Within PBEsol, NiCo3Ge8 [#5] is found to have a formation energy of -0.23 eV/atom.